{"compound": "interstitial F at the Σ3 (111)[1-10] symmetric tilt grain boundary in CsCl-type NiAl", "system": "1.76 solute atoms per nm²", "method": "PBEsol", "remark": "not checked against measurements", "segregation energy from the same sort of site in bulk NiAl (negative if bound) (most stable site) [eV]": -1.50}